DFT results

Within r²SCAN on r²SCAN+rVV10 geometries, a surface Ti atom (bonded to 5 O, and to S of the adsorbate; 2.6 Å below the adsorbate-free surface's top heavy atom) beside intact adsorbed EtSH on chlorinated rutile TiO2(110), with 2.6 terminal Cl and 2.6 bridging Cl per nm² (coverage 0.87 per nm²) is found to have a Bader charge of Ti (ground state) of 2.28 e.